DFT results

AlN (P63mc) with Sn on 1.39% of the Al sites (6.7×10²⁰ cm⁻³), periodic array of neutral dopants, at the undoped r2SCAN lattice, no spin-orbit coupling
functional: LAK on r²SCAN geometries
remark: not checked against measurements; one dopant per cell can't show mixed charge states
no. of free carriers per dopant (host conduction or valence band): 0.00

cubic SrTiO3 (Pm-3m) with a 6.25% Zr fraction on the Ti sublattice (1.0×10²¹ cm⁻³), neutral dopants in a periodic supercell, undoped r2SCAN lattice parameters, without SOC
functional: r2SCAN
remark: not checked against measurements; forms that distort the whole host were lower
no. of free carriers per dopant (host conduction or valence band): 0.00

Sb-doped α-Ga2O3 (space group R-3c), 1.56% Sb on the Ga sublattice, 6.5×10²⁰ cm⁻³, neutral dopants in a periodic supercell, undoped r2SCAN lattice parameters, without SOC
functional: LAK on r²SCAN geometries
remark: not checked against measurements; one dopant per cell can't show mixed charge states
no. of free carriers per dopant (host conduction or valence band): 0.00

F-43m AlSb host with silicon incorporated at 3.12% of the aluminum lattice positions (5.4×10²⁰ cm⁻³), periodic dopant array, charge state q = 0, cell fixed to the undoped r2SCAN+rVV10 lattice, no SOC
functional: TASK on r²SCAN geometries
remark: not checked against measurements; one dopant per cell can't show mixed charge states
no. of free carriers per dopant (host conduction or valence band): 0.00